r²SCAN with HSE06 band edges predicts that In₂AsP(001) contacted by Zn (remark: this method failed a lab check: a barrier's change between two contacts on one III–V crystal; this method failed a lab check: a barrier's change between two nitrides or other such compounds on Si or Ge) has an electron barrier height of -0.0457 eV and a hole barrier height of 0.796 eV.
r²SCAN with hybrid band edges predicts that an a-LaLuO₃ gate dielectric on 4H-SiC (remark: a learned potential made the glass; this method failed a lab check: barrier for electrons) has a CBO (LaLuO₃ relative to 4H-SiC) of 0.147 eV.
As measured, In on CdTe has a Schottky barrier for electrons of 0.69 eV (300 K, n-type, highest reported value). r²SCAN+rVV10 with HSE06 band edges gives cubic CdTe(100) with a bct In(001) overlayer (remark: this method failed a lab check: a barrier's change between two metals on one substrate) an electron barrier height of 0.525 eV and a hole barrier height of 0.766 eV.
r²SCAN+rVV10 with HSE06 band edges gives TiO₂(100) [P4₂/mnm] with a hexagonal WC(101̄0) overlayer (remark: this method failed a lab check: a barrier's change between two metals on one substrate) an electron barrier height of 1.04 eV and a hole barrier height of 2.34 eV.